DFT results

Task: estimate the DFT (PBEsol) result for FePI (Pmn2$_{1}$) (+2% uniaxial strain along [010], other dimensions held) (remark: doubtful).
Answer: shortest bond length from I to its first coordination sphere 2.592 angstrom and longest I bond length in the first coordination shell 2.907 angstrom

Task: estimate the rVV10 result for nickel(II) iodide (NiI$_{2}$) (C2/m).
Answer: shortest bond length from I to its first coordination sphere 2.761 angstrom and longest I bond length in the first coordination shell 2.772 angstrom